Calculated properties

Within transition-state theory on rev-vdW-DF2//r2SCAN+rVV10, the reaction O-Zr(MeCp)2(OMe)* + NH3 → O-Zr(MeCp)2(NH2)* + MeOH (co-reactant's ligand exchange; following O-H* + Zr(MeCp)2Me(OMe) → O-Zr(MeCp)2(OMe)* + CH4; the grafted Zr is bonded to one O of the surface) on low-cristobalite SiO2(101) carrying 4.9 single (Q³) SiOH groups per 100 Å² (1.63 nm² surface cell) (remark: r2SCAN+rVV10 missed its lab check on barriers; the products lie above the transition state) is found to have a log10(k/s⁻¹) from the adsorbed state at 300 °C of 6.5 and a log10(k/s⁻¹) from the adsorbed state at 400 °C of 7.4.

AlF3 adsorbed on Al-terminated D023-ZrAl3(110) was studied in detailed balance with unit sticking on optB88-vdW//rev-vdW-DF2 (remark: the same calculation in rev-vdW-DF2 missed its lab check on binding energies), where its log10 of the thermal desorption rate constant k_des in s⁻¹ at 200 °C equals -7.1, its log10 of the thermal desorption rate constant k_des in s⁻¹ at 300 °C equals -3.0 and its log10 of the thermal desorption rate constant k_des in s⁻¹ at 400 °C equals -0.1.

The etch reaction GaF3(s) + 2 H2(g) → GaH2F(g) + 2 HF(g) of bulk crystalline GaF3 [R-3c] was studied in r2SCAN+rVV10, where its energy change of the overall reaction per etched atom equals 3.98 eV.

Within HSE06-D3(BJ)//r2SCAN+rVV10, the reaction Hf(acac)4* → Hf vacancy + Hf(acac)4(g) at a top Hf atom (originally bonded to 6 F) on (-111) HfF4 surface (surface unit cell of 1.78 nm²) (remark: not checked against measurements; a state may be metastable; crowded by its periodic images) is found to have a desorption energy of the volatile etch product of 3.11 eV.

Within transition-state theory with Eckart tunneling on r2SCAN-D4//ωB97X-D3(BJ), the ligand-exchange pathway from VOCl3 + SiH2Cl2 to VH(O)Cl2 + SiHCl3 in the gas phase (remark: not checked against measurements) is found to have a common logarithm of the high-pressure limiting rate coefficient in cm³ molecule⁻¹ s⁻¹ at 100 °C of -28.6, a common logarithm of the high-pressure limiting rate coefficient in cm³ molecule⁻¹ s⁻¹ at 200 °C of -25.8, a common logarithm of the high-pressure limiting rate coefficient in cm³ molecule⁻¹ s⁻¹ at 300 °C of -23.9 and a common logarithm of the high-pressure limiting rate coefficient in cm³ molecule⁻¹ s⁻¹ at 400 °C of -22.6.

Within RPBE//r2SCAN+rVV10, H/Ir(111) with 15.7 H atoms nm⁻² adsorbed on the originally clean surface (surface unit cell of 0.76 nm²) (remark: r2SCAN+rVV10 missed its lab check on level shifts) is found to have a surface work function of 5.30 eV and a work function change relative to the unmodified surface of -0.06 eV.

A Zn atom (bonded to 4 O; 3.84 Å from the defect) at an O vacancy holding one H (charge +1; as H on metal; the missing O was bonded to 2 Ga and 1 Zn; nearest metals Ga at 1.8 Å, Zn at 2.1 Å, Ga at 2.7 Å, Ga at 3.6 Å and Ga at 3.6 Å) in amorphous Ga-Zn oxide (Ga:Zn = 2:1) was studied in r²SCAN (remark: such values missed their lab check; a learned potential made the glass), where its ⁶⁷Zn NQCC (C_Q) equals 27.8 MHz and its EFG asymmetry parameter η equals 0.67.

Within r²SCAN, an O atom (bonded to 2 In and 1 Ga; 3.71 Å from the defect) at interstitial H (charge -1; as H on metal; nearest metals Zn at 1.7 Å, In at 1.8 Å, In at 2.6 Å, In at 3.3 Å and Ga at 3.7 Å) in amorphous multicomponent oxide with In, Ga and Zn cations in a mole ratio of 3:2:1 (remark: not checked against measurements; a learned potential made the glass; usually not the lowest form at this charge; without the cell's charged background, about 0.2 eV higher per unit of positive charge; with the core hole its sign may differ) is found to have an initial-state O 1s core-level shift (CLS) from the mean O binding energy in the defect-free film of 0.22 eV and an initial-state chemical shift of the O 1s XPS binding energy from the same atom's defect-free value of 0.04 eV.

the reaction MoCl* → Mo* + Cl* on Si-terminated Mo3Si(110) precovered with 5.9 O per nm² (1.35 nm² surface supercell) was studied in harmonic transition-state theory on optB88-vdW//rev-vdW-DF2 (remark: the same calculation in rev-vdW-DF2 missed its lab check on clean surfaces' barriers; the barrier may be too high, as the path starts above the reactants' lowest state; the layer rearranges into a higher form than its reference, and a lower one may exist), where its log10 of the forward rate constant in s⁻¹ at 200 °C equals 0.3, its log10 of the forward rate constant in s⁻¹ at 300 °C equals 2.4 and its log10 of the forward rate constant in s⁻¹ at 400 °C equals 3.9.

F_i migration in WC [P-6m2] (fluorine substitutes for and ejects a lattice carbon atom during migration, bottleneck saddle for 3D percolation, 4 W and 3 C around F, host C pushed off the lattice sites) was studied in r²SCAN, where its partial charge on fluorine from Bader analysis equals -0.77 e and its F Bader volume equals 6.9 Å^3.

Within r2SCAN with semicore states, an In atom (bonded to 6 O at 2.16 to 2.21 Å) in amorphous In-Zn oxide (In:Zn = 1:1) (defect-free, quenched sample 6) (remark: such values missed their lab check, which had only other elements; a learned potential made the glass) is found to have a C_Q(¹¹⁵In) of 200 MHz.

Within HSE06 ΔSCF on r2SCAN+rVV10 geometries, an N atom (in CH6AlN2; bonded to H, N and Al; accepting 2 H bonds from N, donating an H bond to N) of the adsorbed product of the step N-AlMe2* + N2H4 → N-AlMe(NHNH2)* + CH4 (earlier: AlMe3 monomer binds at N-H and loses Me as CH4) on AlN(10-10) with coadsorbed NH2 and H, one on each first-layer Al and N atom, respectively (areal coverage of 1.08 per square nanometer) (remark: its lab check passed, but had no case like this; the product may have lower forms) is found to have a N 1s binding energy (referenced to the vacuum level of the adsorbate-free surface, calibrated to one measured line) of 402.35 eV and a N 1s BE shift from the substrate signal of 1.41 eV.

K on Ga's site in Ga3AlP4 [P-43m] (an ordered alloy, with the pure elements as reservoirs) was studied in HSE06 (remark: not checked against measurements), where its defect formation energy E^f for a mid-gap Fermi level equals 4.34 eV, its thermodynamically stable charge state at EF = E_VBM + Eg/2 equals -1 e, its ΔEf(q = +1) with the Fermi energy at the VBM equals 4.39 eV, its ΔEf(q = 0) with the Fermi energy at the VBM equals 4.65 eV, its ΔEf(q = -1) with the Fermi energy at the VBM equals 5.48 eV and its ΔEf(q = -2) with the Fermi energy at the VBM equals 6.66 eV.

HF-induced splitting of TiF3-OTi(OH)3 (TiO2 model cluster) at its Ti–O bond with H3O⁺ as co-reactant under aqueous conditions (via initial addition of the incoming ligand to the metal, 1 M etchant as a preformed complex, 3 added explicit waters) was studied in r2SCAN-D4/SMD//B3LYP-D4 (remark: this method missed its lab check; includes the metal's uptake of water; the metal may hold too few waters; forms with a further bridge, which can be much lower, were left out), where its G(reactant complex) − G(separated reactants) at 25 °C equals -56.8 kJ/mol, its Gibbs free energy change from the separated reactants to the bond-intact intermediate bearing a new non-water ligand on the metal center at 25 °C equals -79.3 kJ/mol and its Gibbs free energy change from the separated reactants to the product complex at 25 °C equals -64.9 kJ/mol.

Within r2SCAN+rVV10//rev-vdW-DF2, NH3* → NH2* + H* on Cp-precovered Ru(10-15) (1.8 Cp/nm²) (1.69 nm² surface supercell) (remark: not checked against measurements) is found to have a reaction energy with each species adsorbed separately of -0.80 eV.

The O_i–Hf_In complex in ZnGaInO4 [P2/m] (cations ordered, In site, first shell of 6 O with mean distance 2.19 Å, m_tot = 1 μB at q = +2 and 0 μB at q = +1) was studied in HISS (remark: this method missed its lab check), where its trap level Et − Ev (+/2+) equals 0.99 eV and its trap depth Ec − Et (+/2+) equals 3.05 eV.

the reaction SiH3CH3* → SiH2CH3* + H* on Si-terminated CoSi2(111) precovered with 3.4 (EtCp) per nm² (1.49 nm² cell) was studied in r2SCAN+rVV10//rev-vdW-DF2 (remark: the same calculation in rev-vdW-DF2 missed its lab check on clean surfaces' barriers; the layer has a lower arrangement that the search missed; the barrier may be too high, as the path starts above the reactants' lowest state), where its forward activation barrier from the adsorbed reactant equals 1.43 eV and its transition-state energy referenced to the vapour-phase reactant equals 1.11 eV.

Within DD-PBE0 on HSE06 geometries, the point defect N_i in ZnO (charge 0, spin 1/2, about Cs symmetry, nucleus: O with 4 Zn at 1.96 to 1.97 Å, 3.21 Å from the atom with the most spin, mean of 2 alike) (remark: the sign means little, as η is near 1) is found to have an eQV_zz/h at the ¹⁷O nucleus of 0.70 MHz.

The Zr_Ga–Li_Ga complex in monoclinic Ga2O3 (global-minimum configuration found for each charge state) was studied in HSE06 (remark: the supercell may bias an open shell's anisotropy; its two charges lie on unlike sites or axes; not checked against measurements), where its defect level E(+1/0) − Ev, hydrostatic strain with ΔV/V₀ = -1.5% equals 0.767 eV, its defect level E(+1/0) − Ev, hydrostatic strain with ΔV/V₀ = +1.5% equals 0.831 eV, its (+1/0) charge transition level above the VBM at -2% biaxial strain in the (001) plane equals 0.799 eV, its (+1/0) charge transition level above the VBM at +2% biaxial strain in the (001) plane equals 0.711 eV, its ε(+1/0) − E_VBM under [100] uniaxial stress at -1% strain equals 0.807 eV and its ε(+1/0) − E_VBM under [100] uniaxial stress at +1% strain equals 0.794 eV.

Within r2SCAN+rVV10, polar orthorhombic (Pca21) Hf0.5Zr0.5O2 with Sr on 3.12% of the cation sites and compensating vacancies on 1.56% of the O sites ((001) film at 0% biaxial strain, one quasi-random Zr16Hf15SrO63 cell, uniform polarization reversal with the polar and spacer layers swapping roles) is found to have a mean anion shift relative to the cation sublattice of 0.536 Å and a mean effective charge of an anion over its switching displacement of -1.96 e.

The reaction Mn* + 2 Cl* + 2 H2(g) → Mn vacancy + MnH2(g) + 2 HCl(g) at a top Mn atom (originally bonded to 5 Cl) on (10-14) MnCl2 surface (surface unit cell of 1.58 nm²) was studied in ωB97M-V//r2SCAN+rVV10 (remark: r2SCAN+rVV10 missed its lab check on which materials etch), where its energy change of the overall reaction per etched atom equals 6.53 eV.

Within DD-PBE0 on HSE06 geometries, the Sc_Ga–Li_Ga complex in GaN (charge -1, spin 1/2, about C1 symmetry, nucleus: Ga with 4 N at 1.92 to 1.95 Å, 1.95 Å from the atom with the most spin) is found to have a ⁶⁹Ga quadrupole coupling constant of 13.5 MHz and a site spin magnetisation (Voronoi-cell integration) of -0.003 electrons.

Within r2SCAN+rVV10, SiH2Cl2-adsorbed graphite(0001) (molecularly adsorbed at 0.77 per nm²) is found to have an adsorption-induced deformation energy of the surface of 0.00 eV, an adsorbate strain energy (distortion/interaction analysis) of 0.00 eV, an interaction term of the adsorption energy, with adsorbate and surface in their deformed geometries of -0.37 eV, a nonlocal dispersion contribution to the adsorption energy of -0.27 eV, a ΔZPE_ads of 0.01 eV and a maximum adsorbate vibrational wavenumber (harmonic approximation) of 2274 cm⁻¹.

Within r2SCAN+rVV10, Al,W co-doped antipolar orthorhombic Pbca HfO2 with 12.5% Al and 6.25% W on the cation sites (cell and ions relaxed to zero stress, single Hf26Al4W2O64 SQS cell) is found to have a Q_Bader(Al), mean of 2.60 e, a Q_Bader(Hf), mean of 2.73 e, a Q_Bader(W), mean of 3.13 e and a Q_Bader(O), mean of -1.37 e.